Computed values

Within DD-r2SCANH, KGeTaS5 (space group P-1) is found to have a theoretical largest spacing between adjacent energy levels near the Fermi level of 2.034 eV and a theoretical ε(lowest unoccupied) − ε(highest occupied) of 2.034 eV.

A Zr dopant on an Y site in YSeF (space group P-6m2) (on 1 of 8 sublattice sites) was studied in HISS, where its theoretical largest spacing between adjacent energy levels near the Fermi level equals 1.474 eV, its theoretical ε(lowest unoccupied) − ε(highest occupied) equals 0.434 eV and its maximum site-projected spin moment equals 0.496 Bohr magnetons.

A F dopant on an O site (next to 5 Li and 1 Ru) in Li3RuO4 (space group P2/c) (on 1 of 16 sublattice sites) was studied in hybrid DFT (HSE06), where its theoretical largest spacing between adjacent energy levels near the Fermi level equals 1.974 eV, its theoretical ε(lowest unoccupied) − ε(highest occupied) equals 1.974 eV, its cell spin magnetic moment equals 1 Bohr magnetons and its maximum site-projected spin moment equals 1.729 Bohr magnetons.

A Ga dopant on a B site in CaB2SiO6 (space group R-3) (12.5% Ga doping) was studied in hybrid DFT (HSE06), where its theoretical largest spacing between adjacent energy levels near the Fermi level equals 7.017 eV and its theoretical ε(lowest unoccupied) − ε(highest occupied) equals 7.017 eV.

Within hybrid DFT (HSE06), a Hf dopant on a Zn site in ZnGeO3 ilmenite (on 1 of 8 sublattice sites) is found to have a theoretical largest spacing between adjacent energy levels near the Fermi level of 2.602 eV and a theoretical ε(lowest unoccupied) − ε(highest occupied) of 1.939 eV.

Within hybrid DFT (HSE06), KCeS2 (space group R-3m) (remark: doubtful) is found to have a theoretical largest spacing between adjacent energy levels near the Fermi level of 2.648 eV.

Within hybrid DFT (HSE06), a Sn dopant on a Sb site (site 7 of 8) in ordered In0.75Al0.25Sb (space group Cm) (on 1 of 16 sublattice sites) (remark: doubtful: the k-mesh, or the interpolation on it, may be too coarse) is found to have a theoretical largest spacing between adjacent energy levels near the Fermi level of 0.432 eV.

Within MN15, an As dopant on a Te site (next to 3 Ba, 2 Ca and 1 Sr) in ordered Ba0.5Sr0.25Ca0.25Te (space group P2/m) (12.5% As doping) (remark: doubtful) is found to have a theoretical largest spacing between adjacent energy levels near the Fermi level of 2.350 eV.

Within DFT-PBEsol, As substituting for S in Ba2SH2 (space group P-3m1) (1 in 6) is found to have a theoretical largest spacing between adjacent energy levels near the Fermi level of 1.239 eV and a theoretical ε(lowest unoccupied) − ε(highest occupied) of 0.000 eV.

The neutral I self-interstitial in Ca2AsI (space group R-3m) (supercell of 28 atoms) was studied in hybrid DFT (HSE06), where its theoretical largest spacing between adjacent energy levels near the Fermi level equals 1.322 eV, its theoretical ε(lowest unoccupied) − ε(highest occupied) equals 1.094 eV, its cell spin magnetic moment equals 1 Bohr magnetons and its maximum site-projected spin moment equals 0.494 Bohr magnetons.

Neutral antisite Gd on the Mn sublattice in GdMnGe2O7 (space group Cmme) (supercell of 44 atoms) was studied in DFT-PBEsol, where its theoretical largest spacing between adjacent energy levels near the Fermi level equals 1.444 eV and its theoretical ε(lowest unoccupied) − ε(highest occupied) equals 1.444 eV.

Within DFT (LDA), a Ca dopant on a Ba site in BaSe2S (space group P-42_1m) (on 1 of 8 sublattice sites) is found to have a theoretical largest spacing between adjacent energy levels near the Fermi level of 0.964 eV and a theoretical ε(lowest unoccupied) − ε(highest occupied) of 0.964 eV.